formula & space group & theory & result \\
\hline
Ag4 O4 S1 Te1 & P213 & r2SCAN & average linear thermal expansion coefficient at 100 K 12.5 ppm/K; average linear thermal expansion coefficient at 200 K 15.0 ppm/K; average linear thermal expansion coefficient at 300 K 15.7 ppm/K; average linear thermal expansion coefficient at 400 K 16.1 ppm/K; average linear thermal expansion coefficient at 500 K 16.3 ppm/K; average linear thermal expansion coefficient at 700 K 16.5 ppm/K \\
Gd3ScO6 & R-3 & r2SCAN & average linear thermal expansion coefficient at 1000 K 8.3 ppm/K; average linear thermal expansion coefficient at 1300 K 8.3 ppm/K \\